formula; case; method; Fe-Br distance [Å]; Fe-C distance [Å]; Br-Fe-C angle [degrees]
gaseous FeBr(CO)⁺; quintet, cation of: bromo(carbonyl)iron; ωB97X-D3(BJ); 2.197; 2.203; 178